Crystal, Symmetry, System, Functional, Remark, Result
TiMn2Ga, P4/mmm, -, DFT (PBEsol), doubtful, lowest optical-branch frequency at the BZ center (negative for an imaginary mode) 172.7 cm^-1
TiWS3Se, R3m, -, rVV10, -, single-crystal elastic constant C33 52.88 GPa; single-crystal elastic constant C44 10.45 GPa; Poisson's ratio from the Hill-averaged bulk and shear moduli 0.271
BaHgPb, P63/mmc, -, SG4, -, average DOS within approximately ±0.2 eV of the Fermi level 0.256 states/eV per atom
Ti4ZrSiN2, P-6m2, -, PET-OMat-S (machine-learned potential), without LO-TO splitting, maximum zone-center phonon frequency (no LO-TO splitting) 567 cm^-1
SrMoS4, I41/amd, -, vdW-DF-cx, -, orientationally averaged effective hole mass (harmonic average) 2.066 m₀
EuI3O9, P21/c, -, DFT (PBEsol), -, cell volume per atom 15 Å^3/atom
Sc5CoGa4, P4/mmm, -1% biaxial strain in the (001) plane, MS-PBEl, -, average DOS within approximately ±0.2 eV of the Fermi level 0.386 states/eV per atom; spin polarization near EF 15.11 %; largest atomic spin magnetic moment 1.290 μ_B
AgCoRhF6, P312, -, DFT (r2SCAN), doubtful: two programs disagree under PBEsol, absorption index k at 193 nm 0.371
PtCuAsO, P4/nmm, -, PBEsol+DMFT, -, long-time d-shell moment in the paramagnet (maximum over sites) 0.334 μ_B; maximum short-time (τ = 0) d-shell moment 0.841 μ_B; QP mass enhancement 1.285
MnNi2Ga3, P4/mmm, on the lattice of MnNi2Al3, DFT (PBEsol), -, "single-crystal elastic constant C33 189.2 GPa; single-crystal elastic constant C44 106.0 GPa; largest atomic spin magnetic moment 2.190 μ_B; Poisson's ratio from the Hill-averaged bulk and shear moduli 0.349; speed of sound (longitudinal, polycrystalline) 5.297 km/s; transverse wave speed cT in a polycrystalline solid 2.549 km/s"
HfVO4, C2/m, -, PBEsol+DMFT, -, long-time d-shell moment in the paramagnet (maximum over sites) 1.005 μ_B; maximum short-time (τ = 0) d-shell moment 1.564 μ_B
Lu5HfN6, C2/m, -, DFT (r2SCAN), -, theoretical density 12.15 g/cm^3; mean distance to the closest neighbouring atom 2.304 Å; cell length a 5.753 Å; length of lattice vector b 9.961 Å; cell length c 5.752 Å; β (conventional cell) 109.5 deg
Cr3Au7, C2/m, -, DFT (r2SCAN), not the ground state, average DOS within approximately ±0.2 eV of the Fermi level 0.379 states/eV per atom; spin polarization near EF 19.06 %; largest atomic spin magnetic moment 4.013 μ_B
VMo7, P4/mmm, -, DFT (r2SCAN), -, cell length a 4.431 Å; cell length c 6.271 Å; theoretical density 9.747 g/cm^3; mean distance to the closest neighbouring atom 2.710 Å
ScAl2B5N8, P3m1, -, r2SCAN+D3(BJ)-ATM, -, cell volume per atom 11 Å^3/atom
NbW7, P4/mmm, -, DFT (PBEsol), -, average DOS within approximately ±0.2 eV of the Fermi level 0.371 states/eV per atom